Computed values

At the r2SCAN+U level, CoPt₂O₆ (P-31m) shows a magnetic moment on the cobalt atom of 2.73 Bohr magnetons, a magnetic moment on the platinum atom of 0.23 Bohr magnetons and a magnetic moment on the oxygen atom of 0.25 Bohr magnetons.
According to r2SCAN, Ca8InSn2 (C2/m) has a number of electrons in occupied 5s states per In atom of 1.6, a barycentre of the filled part of the In 5s band referenced to the Fermi energy of -5.54 eV, a number of electrons in occupied 5p states per In atom of 3.8, a barycentre of the filled part of the In 5p band referenced to the Fermi energy of -1.40 eV, a number of electrons in occupied 5s states per Sn atom of 1.7 and a barycentre of the filled part of the Sn 5s band referenced to the Fermi energy of -7.52 eV.